Computed values

| compound | space group | case | method | result |
|---|---|---|---|---|
| AuZn$_2$ | Immm | - | LDA (VWN) | density of states within about 0.2 eV of the Fermi level 0.256 states/eV per atom; mean Fermi velocity 11.96 10⁵ m/s |
| Ni3Li | Pmm2 | - | DFT-LDA | volume 10.0 Å³/atom |
| MgIr$_2$CoC | P4/mmm | - | LDA+SOC | density of states within about 0.2 eV of the Fermi level 0.705 states/eV per atom; largest spin moment on one atom 0.419 μB; largest orbital moment on one atom, in size 0.002 μB |
| CaAt$_2$ | P$\bar{3}$m1 | +1% (0001) biaxial strain | rev-vdW-DF2 | volume 43.6 Å³/atom |
| SrTaNO$_2$ | P4mm | - | HISS+SOC | electron effective mass 0.51 m_e |
| ordered Hf$_{0.5}$Ti$_{0.5}$GeO$_4$ | Imm2 | - | HSE12s | calculated band gap 3.85 eV |
| Y$_2$BiC$_2$ | I4/mmm | - | MACE-MPA-0 (machine-learned potential) | lowest optical phonon at the zone centre (negative if imaginary) -384.4 cm⁻¹ |
| xenotime-type LuAsO$_4$ | - | - | HSE06 hybrid DFT | onset of strong absorption (10 per μm) 7.148 eV; reflectance at 589 nm 7.949 %; refractive index at 589 nm 1.785; extinction coefficient at 589 nm 0.000; refractive index at 193 nm 2.101; extinction coefficient at 193 nm 0.070 |
| CaPbC$_2$O$_6$ | R$\bar{3}$ | - | DFT-LDA | formation energy -2.14 eV/atom |
| C3H5AuFAs | P21/m | - | HISS | calculated band gap 0.00 eV |
| Li12As2BiP | Imm2 | -3.6% uniaxial strain along [010] | r2SCAN+D4 | electron effective mass 0.29 m_e |
| Co$_4$Si | I4/m | ferromagnetic | HSE06 hybrid DFT | calculated band gap 0.00 eV |